| formula | symmetry | system | method | remark | result |
|---|---|---|---|---|---|
| scandium(III) telluride | R-3c, No. 167 | - | optPBE-vdW | doubtful: it includes the strain energy of another functional's geometry | formation enthalpy -1.23 eV atom⁻¹ |
| Hf2ZrRhAu2Al3 | Amm2, No. 38 | - | r2SCAN meta-GGA | - | cell length a 4.104 Å; unit cell dimension b 11.67 Å; unit-cell edge length c 6.698 Å |
| BaCu2InSe3S | Cm, No. 8 | - | r2SCAN meta-GGA | - | mass density 5.462 g/cm^3; avg. NN distance rNN 2.552 Å; cell length a 8.542 Å; unit cell dimension b 9.624 Å; unit-cell edge length c 6.396 Å; conventional unit-cell parameter β 131.5 deg |
| Sn3Ge4 | P1, No. 1 | In at the Sn position (site 2 of 6), 1 in every 12 substituted | HISS | - | D(E) averaged from about 0.4 eV below to about 0.4 eV above EF 0.099 states/eV per atom |